DFT results

crystal	space group	case	method	remark	result
Br₂ITi	Cmcm, #63	Sn_Ti defect, substitution level 1/8	v2-sregTM	doubtful: the cells may be in different spin or electronic states, so their differences needn't come from the stated change	density of states within about 0.4 eV of the Fermi level 0.583 states/eV per atom; spin polarisation near the Fermi level 23.09 %; net spin moment of the cell 1.996 μB; largest spin moment on one atom 0.926 μB
Ag₄Al₂La(100) slab	I4/mmm, #139	thickness t = 3.5 Å	MS-B86bl	doubtful: it includes the strain energy of another functional's geometry	surface energy 1.12 J/m2